First-principles data

gaseous PbBr3⁻, singlet, anion of: lead tribromide / ωB97X-D3(BJ) / centre-to-ligand Pb–Br distance: 2.682 Å / smallest Br–Pb–Br bond angle: 98 ° / max. bond angle Br-Pb-Br: 99 °
gaseous PbBr2, name: lead dibromide / ωB97X-D3(BJ) / centre-to-ligand Pb–Br distance: 2.573 Å / bromine–lead–bromine angle: 99 °
gaseous PbBr2⁺, doublet, cation of: lead dibromide / ωB97X-D3(BJ) / centre-to-ligand Pb–Br distance: 2.639 Å / bromine–lead–bromine angle: 66 °